{"compound": "B2H6/fluorinated w-ZnO(10-10) (11.9 F nm⁻²)", "system": "adsorbed as the whole molecule, 0.75 per square nanometre", "method": "r2SCAN+rVV10", "remark": "the surface is metastable, as it has a lower form; at best metastable, as a reacted form is lower in r2SCAN+rVV10", "deformation energy of the surface [eV]": 0.10, "deformation energy of the adsorbate [eV]": 0.02, "interaction energy of the deformed adsorbate and surface [eV]": -0.52, "nonlocal dispersion term of the adsorption energy [eV]": -0.20}
{"compound": "the reaction Ni(CO)4* → Ni(CO)3* + CO* on Al/Ni-terminated NiAl(110) precovered with 3.2 CH3 per nm²", "system": "0.94 nm² cell", "method": "harmonic transition-state theory on optB88-vdW//rev-vdW-DF2", "remark": "the same calculation in rev-vdW-DF2 missed its lab check on clean surfaces' barriers; may be too fast, as any rise to the separated fragments isn't counted", "log10 of the reaction probability per collision from the gas (300 °C, if the layer doesn't block it)": 0.0}
{"compound": "the gas-phase dissociation TaCl(NMe2) → Ta(NMe2) + Cl", "method": "PBE0-D3(BJ)//ωB97X-D3(BJ)", "remark": "not checked against measurements; a ground state's spin is unsure", "bond dissociation energy at 0 K [eV]": 5.06}
{"compound": "CoSi2", "space_group": "Fm-3m", "system": "Co vacancy", "method": "RPBE + transition-state theory with r2SCAN vibrations", "remark": "the same calculation in r2SCAN missed its lab check on diffusion in compounds; the vibrations may not be converged with the k-points; an unusually small prefactor, for which the harmonic approximation is untested", "log10 of the defect's own diffusion coefficient in cm²/s at 300 °C": -22.9}
{"compound": "NiSi2-on-NiSi2(111) thermal ALD (Si termination, (TMEDA)NiCl2 first, SiH2I2 second)", "system": "doses: 10 Pa for 2 s then 100 Pa for 10 s, with 5 s purges, tmeda: tetramethylethylenediamine", "method": "a mean-field microkinetic model on RPBE//rev-vdW-DF2 (worse than guessing on published processes)", "remark": "this model missed its lab check; growth from the precursor alone may be false; the model has no sink for the precursor's carbon, so any that stays limits growth; the precursor may be bound too weakly, as this method favours another spin; saturation is unsure, as dense layers rebuild the surface; no growth of NiSi2; that may be false, as this functional puts deposition too far uphill", "net Ni growth per cycle (100 °C) [atoms/nm²]": 0.00, "net Si growth per cycle (100 °C) [atoms/nm²]": 0.00}
{"compound": "H-terminated Si(100)-(2×1), one H per surface dimer atom", "system": "tetrakis(dimethylamido)molybdenum adsorbed, 1.18 nm² surface unit cell", "method": "r2SCAN+rVV10", "remark": "an electron probably moves on adsorption", "change in the cell's dipole moment on adsorption (positive if its positive end points outward) [e Å]": 0.59, "zero-point correction to the adsorption energy [eV]": 0.04, "harmonic entropy of adsorption (250 °C, 1 bar) [J/(mol K)]": -197}
{"compound": "monoclinic HfO2", "space_group": "P21/c", "system": "Y on Hf's site, charge +1, spin 1, about C1 symmetry", "method": "HSE", "remark": "a lower, rearranged state exists", "net spin on all the Hf atoms [electrons]": -0.07, "net spin on all the O atoms [electrons]": 2.08, "net spin on all the Y atoms [electrons]": 0.00}
{"compound": "three-step thermal ALD of IrAl with Ir(CH2CHCH2)(CO)3, Al(CH3)3 and H2 pulses, in that order, on IrAl(110) with mixed Al–Ir termination", "system": "doses: 10 Pa for 2 s then 100 Pa for 10 s then 100 Pa for 10 s, with 5 s purges", "method": "a mean-field microkinetic model on optB88-vdW//rev-vdW-DF2 (worse than guessing on published processes)", "remark": "this model missed its lab check; growth from the precursor alone may be false; the model has no sink for the precursor's carbon, so any that stays limits growth; self-limited growth, with solid C favoured", "net Al growth per cycle (300 °C) [atoms/nm²]": 4.7, "net Ir growth per cycle (300 °C) [atoms/nm²]": 4.7}
{"compound": "polar orthorhombic (Pca21) HfO2 with Al on 6.25% of the cation sites and compensating vacancies on 1.56% of the O sites", "system": "stress-free, one quasi-random Hf30Al2O63 cell, single domain, axis 1 the long one and 3 along the polarization as counted from fluorite", "method": "r2SCAN+rVV10", "clamped-ion piezoelectric constant e33 [C/m²]": 0.55, "internal-strain part of the piezoelectric constant e33 [C/m²]": -2.02, "clamped-ion elastic constant C33 [GPa]": 461}
{"compound": "yttrium-doped GaN, hexagonal BN-like polymorph with planarity enforced, 33.3% cation-site doping", "system": "epitaxially strained to the (0001) plane of the wurtzite phase at -2% biaxial strain, single Ga32Y16N48 SQS", "method": "GGA-PBEsol", "remark": "not checked against measurements", "energy relative to the wurtzite film [meV per formula unit]": 379.7}
{"compound": "amorphous Al2O3 with 7.2×10¹⁴ OH/cm²", "system": "reaction [C6H5S]* + MoCl5 → Cl* + [C6H5S]MoCl4 at a full inhibitor layer of benzenethiol (bound by PhSH + OH* → C6H5S* + H2O; 2.7 per nm²), 1.11 nm² surface unit cell", "method": "r2SCAN+rVV10", "remark": "not checked against measurements; in the adsorbed product the ligand only bridges to the surface; one patch of a glass that a learned potential made; the slab has a lower form", "reaction energy (from the separated reactants to the adsorbed products) [eV]": -1.68}
{"compound": "diffusion of the Sc vacancy along the coincidence interface of Al3Sc(111) with O-terminated α-quartz SiO2(0001)", "system": "3:4 coincidence cell, rotation angle 30°, SiO2 strained by 1.7% and 1.7%", "method": "GGA-PBEsol", "remark": "the same calculation in r2SCAN missed its lab check; an idealized interface; a lower structure may exist", "segregation energy from the same defect in bulk Al3Sc (negative if bound) [eV]": -1.17}
{"compound": "amorphous Ga-Zn-O with Ga:Zn = 1:1", "system": "Zn atom (bonded to 4 O and 1 H; to 4 O without the defect; 1.89 Å from the defect) at interstitial H (charge -1; as H on metal; nearest metals Zn at 1.7 Å, Zn at 1.9 Å, Ga at 2.4 Å, Ga at 3.2 Å and Zn at 3.3 Å)", "method": "LAK on r2SCAN geometries", "remark": "such values missed their lab check; a learned potential made the glass; usually not the lowest form at this charge", "quadrupole coupling C_Q of ⁶⁷Zn [MHz]": -16.3}
{"compound": "gas-phase reaction Si(CH3)3(OCH3) + Si(OH)(NH2)3 → Si(CH3)3(OSi(NH2)3) + CH3OH", "system": "second reactant: a molecular model of a silanol on nitride; surface modeled: silicon nitride", "method": "PW6B95-D3(BJ)//ωB97X-D3(BJ)", "remark": "not checked against measurements", "activation enthalpy at 298 K (from separated reactants, singlet path) [kJ/mol]": 105.2}
{"compound": "*SiH3N(C(CH3)(NCH3))(CH3) → *SiH2N(C(CH3)(NCH3))(CH3) + *H over Cu(111)", "method": "harmonic transition-state theory on RPBE//rev-vdW-DF2", "remark": "it probably has a faster way to split", "log10 of the backward rate constant in s⁻¹ (300 °C, per site at unit coverages)": 6.1, "log10 of the reaction probability per collision from the gas (300 °C)": -13.6}
{"compound": "aqueous cleavage of the Si-O bond of Si(C2H5)(OH)2-OSiH3 (a cluster model of a low-k film or a silane's monolayer) by acid hydrolysis with H3O⁺", "system": "1 M etchant, 3 more waters treated explicitly, associative channel", "method": "LC-ωPBE-D3(BJ)/SMD//B3LYP-D4", "remark": "this method missed its lab check; probably too high, as the hydronium must stay beside the bond", "Gibbs energy barrier at 25 °C (largest rise from the reactants or any minimum reached first) [kJ/mol]": 92.5, "log10 of the Eyring rate per bond in s⁻¹ (25 °C, 1 mol/L of etchant)": -3.4}